We ran LAK on r2SCAN geometries on an O atom (bonded to 1 Ga and 2 Zn; 3.95 Å from the defect) at an O vacancy (charge 0; the missing O was bonded to 2 In and 2 Zn; nearest metals In at 1.8 Å, In at 2.2 Å, Zn at 2.5 Å and Zn at 2.6 Å) in a-InGaZnO4 at a low density of 5.24 g/cm³ (remark: such values missed their lab check; a learned potential made the glass) and found that its oxygen-17 quadrupolar coupling C_Q is 4.17 MHz.
When an O atom (bonded to 3 In and 1 Ga at 2.09 to 2.24 Å) in indium gallium oxide (amorphous, 3 In per 1 Ga) (quenched structure 3, no defects) is calculated with LAK on r2SCAN geometries (remark: such values missed their lab check; a learned potential made the glass; the sign means little, as η is near 1), the oxygen-17 quadrupolar coupling C_Q is -1.70 MHz.
We ran r2SCAN with semicore states on an O atom (bonded to 4 In at 2.15 to 2.24 Å) in indium zinc oxide (amorphous, 5 In per 1 Zn) (quenched structure 1, no defects) (remark: such values missed their lab check; a learned potential made the glass) and found that its oxygen-17 quadrupolar coupling C_Q is 2.94 MHz.
When an O atom (bonded to 2 In and 1 Zn; 2.87 Å from the defect) at an O vacancy holding two H (charge +2; as one H on metal and a hydroxyl; the missing O was bonded to 3 In; nearest metals In at 2.0 Å, In at 2.3 Å, In at 2.6 Å, In at 2.9 Å and In at 3.3 Å) in amorphous InGaZnO_x (In/Ga/Zn molar ratio 5/1/6) is calculated with LAK on r2SCAN geometries (remark: such values missed their lab check; a learned potential made the glass), the oxygen-17 quadrupolar coupling C_Q is 4.46 MHz.
When an O atom (bonded to 4 Ga; 3.02 Å from the defect) at interstitial H (charge +1; as a hydroxyl; nearest metals Ga at 2.4 Å, Ga at 2.5 Å, Ga at 2.6 Å, Ga at 2.6 Å and In at 2.7 Å) in amorphous In-Ga-Zn oxide (In:Ga:Zn = 1:4:1) is calculated with r2SCAN (remark: such values missed their lab check; a learned potential made the glass), the oxygen-17 quadrupolar coupling C_Q is -2.46 MHz and the η (EFG) is 0.18.
When an O atom (bonded to 3 In; to 4 In without the defect; 1.83 Å from the defect) at an O vacancy holding one H (charge -1; as H on metal; the missing O was bonded to 4 In; nearest metals In at 2.2 Å, In at 2.2 Å, In at 2.2 Å, In at 2.3 Å and In at 3.6 Å) in amorphous InGaZnO_x (In/Ga/Zn molar ratio 10/1/1) is calculated with LAK on r2SCAN geometries (remark: such values missed their lab check; a learned potential made the glass; it may ionize in a larger cell; metals trap two of the electrons, and in HSE06 such forms are almost never as stable as charge +1; the sign means little, as η is near 1), the oxygen-17 quadrupolar coupling C_Q is -2.45 MHz.
When an O atom (bonded to 2 Ga and 1 Zn; 2.98 Å from the defect) at an O vacancy (charge 0; the missing O was bonded to 1 Ga and 3 Zn; nearest metals Zn at 1.5 Å, Ga at 1.5 Å, Zn at 2.0 Å, Zn at 2.3 Å and Zn at 3.4 Å) in amorphous InGaZnO_x (In/Ga/Zn molar ratio 1/3/6) is calculated with LAK on r2SCAN geometries (remark: such values missed their lab check; a learned potential made the glass), the oxygen-17 quadrupolar coupling C_Q is 4.67 MHz.
When an O atom (bonded to 1 In, 1 Ga and 2 Zn at 1.92 to 2.19 Å) in amorphous InGaZnO_x (In/Ga/Zn molar ratio 1/1/2) (quenched structure 1, no defects) is calculated with LAK on r2SCAN geometries (remark: such values missed their lab check; a learned potential made the glass), the oxygen-17 quadrupolar coupling C_Q is 2.34 MHz.
We ran HSE06 on r2SCAN geometries on an O atom (bonded to 1 Ga and 2 Zn; to 1 Ga and 3 Zn without the defect; 2.96 Å from the defect) at an O vacancy holding one H (charge +1; as H on metal; the missing O was bonded to 4 Zn; nearest metals Zn at 1.8 Å, Zn at 2.0 Å, Zn at 2.5 Å, Zn at 3.0 Å and Ga at 3.0 Å) in gallium zinc oxide (amorphous, 1 Ga per 2 Zn) (remark: such values missed their lab check; a learned potential made the glass) and found that its oxygen-17 quadrupolar coupling C_Q is 4.19 MHz.
When an O atom (bonded to 2 Ga and 1 Zn; 3.82 Å from the defect) at interstitial H (charge -1; as a hydroxyl; nearest metals Zn at 2.3 Å, Ga at 2.3 Å, Ga at 2.5 Å, Ga at 3.2 Å and Zn at 3.3 Å) in amorphous Ga-Zn oxide (Ga:Zn = 1:1) is calculated with r2SCAN (remark: such values missed their lab check; a learned potential made the glass; it may ionize in a larger cell; metals trap two of the electrons, and in HSE06 such forms are almost never as stable as charge +1; includes a lasting rearrangement of the glass), the oxygen-17 quadrupolar coupling C_Q is 4.18 MHz and the η (EFG) is 0.82.
We ran r2SCAN with semicore states on an O atom (bonded to 1 Ga and 2 Zn at 1.84 to 1.89 Å) in amorphous In-Ga-Zn oxide (In:Ga:Zn = 2:1:1) (defect-free, quenched sample 6) (remark: such values missed their lab check; a learned potential made the glass) and found that its oxygen-17 quadrupolar coupling C_Q is 5.62 MHz.
We ran HSE06 on r2SCAN geometries on an O atom (bonded to 2 In and 2 Zn; 3.18 Å from the defect) at interstitial H (charge +1; as a hydroxyl; nearest metals Zn at 2.3 Å, In at 2.6 Å, In at 2.6 Å, Zn at 2.6 Å and In at 3.0 Å) in amorphous InGaZnO_x (In/Ga/Zn molar ratio 4/2/3) (remark: such values missed their lab check; a learned potential made the glass; the structure isn't a minimum in HSE06; includes a lasting rearrangement of the glass) and found that its oxygen-17 quadrupolar coupling C_Q is -2.95 MHz.
We ran LAK on r2SCAN geometries on an O atom (bonded to 3 In and 1 Zn; to 2 In and 1 Zn without the defect; 4.00 Å from the defect) at an O vacancy holding one H (charge -1; as H on metal; the missing O was bonded to 3 In and 1 Ga; nearest metals Ga at 1.7 Å, In at 2.4 Å, In at 2.6 Å, In at 2.9 Å and In at 3.4 Å) in amorphous In-Ga-Zn oxide (In:Ga:Zn = 3:1:1) (remark: such values missed their lab check; a learned potential made the glass; it may ionize in a larger cell; metals trap two of the electrons, and in HSE06 such forms are almost never as stable as charge +1; includes a lasting rearrangement of the glass) and found that its oxygen-17 quadrupolar coupling C_Q is 2.27 MHz.
When an O atom (bonded to 1 In and 3 Zn; 3.18 Å from the defect) at an O vacancy (charge +2; the missing O was bonded to 1 In and 3 Zn; nearest metals Zn at 1.9 Å, In at 2.1 Å, Zn at 2.2 Å, Zn at 3.1 Å and Zn at 3.2 Å) in indium zinc oxide (amorphous, 1 In per 1 Zn) is calculated with HSE06 on r2SCAN geometries (remark: such values missed their lab check; a learned potential made the glass), the oxygen-17 quadrupolar coupling C_Q is -1.28 MHz.
When an O atom (bonded to 3 Ga; 3.17 Å from the defect) at interstitial H (charge +1; as a hydroxyl; nearest metals Ga at 2.4 Å, Ga at 2.6 Å, Ga at 2.6 Å, Ga at 3.1 Å and Ga at 3.4 Å) in amorphous Ga2O3 is calculated with LAK on r2SCAN geometries (remark: such values missed their lab check; a learned potential made the glass; includes a lasting rearrangement of the glass), the oxygen-17 quadrupolar coupling C_Q is 4.67 MHz.
When an O atom (bonded to 1 In and 2 Ga at 1.86 to 2.20 Å) in amorphous InGaZnO_x (In/Ga/Zn molar ratio 2/2/1) (quenched structure 3, no defects) is calculated with r2SCAN with semicore states (remark: such values missed their lab check; a learned potential made the glass), the oxygen-17 quadrupolar coupling C_Q is 5.79 MHz.
When an O atom (bonded to 1 In, 1 Ga and 2 Zn; 3.97 Å from the defect) at interstitial H (charge +1; as a hydroxyl; nearest metals Ga at 2.5 Å, Zn at 2.5 Å, Zn at 2.5 Å, Zn at 2.6 Å and Zn at 2.9 Å) in amorphous InGaZnO_x (In/Ga/Zn molar ratio 1/1/4) is calculated with LAK on r2SCAN geometries (remark: such values missed their lab check; a learned potential made the glass), the oxygen-17 quadrupolar coupling C_Q is -2.27 MHz.
We ran LAK on r2SCAN geometries on an O atom (bonded to 3 In; to 4 In without the defect; 2.84 Å from the defect) at an O vacancy (charge +2; the missing O was bonded to 3 In and 1 Zn; nearest metals In at 2.4 Å, In at 2.5 Å, In at 2.6 Å, Zn at 2.8 Å and In at 3.5 Å) in amorphous InGaZnO_x (In/Ga/Zn molar ratio 3/1/2) (remark: such values missed their lab check; a learned potential made the glass) and found that its oxygen-17 quadrupolar coupling C_Q is 2.72 MHz.
We ran LAK on r2SCAN geometries on an O atom (bonded to 2 In and 1 Ga; 2.60 Å from the defect) at interstitial H (charge -1; as H on metal; nearest metals In at 1.9 Å, In at 1.9 Å, Ga at 2.7 Å, Ga at 2.8 Å and Ga at 3.3 Å) in indium gallium oxide (amorphous, 1 In per 2 Ga) (remark: such values missed their lab check; a learned potential made the glass; usually not the lowest form at this charge) and found that its oxygen-17 quadrupolar coupling C_Q is 5.13 MHz.
We ran HSE06 on r2SCAN geometries on an O atom (bonded to 1 In and 3 Ga; 2.66 Å from the defect) at an O vacancy holding two H (charge 0; as two H on metals; the missing O was bonded to 1 In and 2 Ga; nearest metals Ga at 1.8 Å, In at 2.1 Å, Ga at 2.9 Å, Ga at 3.0 Å and Ga at 3.3 Å) in indium gallium oxide (amorphous, 1 In per 1 Ga) (remark: such values missed their lab check; a learned potential made the glass; includes a lasting rearrangement of the glass) and found that its oxygen-17 quadrupolar coupling C_Q is 2.86 MHz.
When an O atom (bonded to 2 Ga and 1 Zn; 3.65 Å from the defect) at interstitial H (charge -1; as H on metal; nearest metals Ga at 1.5 Å, Zn at 2.6 Å, Ga at 3.0 Å, Ga at 3.0 Å and Ga at 3.1 Å) in amorphous InGaZnO_x (In/Ga/Zn molar ratio 1/3/2) is calculated with HSE06 on r2SCAN geometries (remark: such values missed their lab check; a learned potential made the glass; usually not the lowest form at this charge), the oxygen-17 quadrupolar coupling C_Q is 4.50 MHz.
We ran r2SCAN on an O atom (bonded to 4 In; 3.64 Å from the defect) at an O vacancy (charge +2; the missing O was bonded to 3 In; nearest metals In at 2.4 Å, In at 2.6 Å, In at 2.8 Å, In at 3.8 Å and In at 3.9 Å) in amorphous In2O3 (remark: such values missed their lab check; a learned potential made the glass) and found that its oxygen-17 quadrupolar coupling C_Q is -2.81 MHz and its η (EFG) is 0.88.
We ran HSE06 on r2SCAN geometries on an O atom (bonded to 2 In and 2 Zn; 3.91 Å from the defect) at interstitial H (charge -1; as a hydroxyl; nearest metals Zn at 2.4 Å, Zn at 2.5 Å, Zn at 2.6 Å, Zn at 2.6 Å and Zn at 2.7 Å) in indium zinc oxide (amorphous, 1 In per 3 Zn) (remark: such values missed their lab check; a learned potential made the glass; it may ionize in a larger cell; metals trap two of the electrons, and in HSE06 such forms are almost never as stable as charge +1) and found that its oxygen-17 quadrupolar coupling C_Q is -1.99 MHz.
We ran r2SCAN on an O atom (bonded to 4 In; 2.81 Å from the defect) at an O vacancy holding two H (charge +2; as one H on metal and a hydroxyl; the missing O was bonded to 2 In, 1 Ga and 1 Zn; nearest metals Ga at 1.8 Å, In at 2.2 Å, Zn at 2.5 Å, In at 2.5 Å and In at 3.6 Å) in amorphous InGaZnO_x (In/Ga/Zn molar ratio 2/3/1) (remark: such values missed their lab check; a learned potential made the glass) and found that its oxygen-17 quadrupolar coupling C_Q is 3.16 MHz and its η (EFG) is 0.64.
When an O atom (bonded to 4 Zn; 3.05 Å from the defect) at interstitial H (charge -1; as H on metal; nearest metals Zn at 1.6 Å, Zn at 1.7 Å, Zn at 2.7 Å, Zn at 2.8 Å and In at 2.8 Å) in amorphous In-Zn oxide (In:Zn = 1:5) is calculated with r2SCAN (remark: such values missed their lab check; a learned potential made the glass; usually not the lowest form at this charge), the oxygen-17 quadrupolar coupling C_Q is 2.32 MHz and the η (EFG) is 0.67.
When an O atom (bonded to 3 Ga; to 2 Ga without the defect; 2.97 Å from the defect) at an O vacancy (charge 0; the missing O was bonded to 3 Ga; nearest metals Ga at 1.4 Å, Ga at 1.5 Å, Ga at 2.1 Å, Ga at 3.2 Å and Ga at 3.3 Å) in gallium zinc oxide (amorphous, 5 Ga per 1 Zn) is calculated with r2SCAN (remark: such values missed their lab check; a learned potential made the glass), the oxygen-17 quadrupolar coupling C_Q is 6.15 MHz and the η (EFG) is 0.16.